First-principles data

Formula  Symmetry  System  Theory  Adsorption energy of H by r2SCAN [eV]
ZrGe3  Cmcm  (010) surface  r2SCAN  -0.41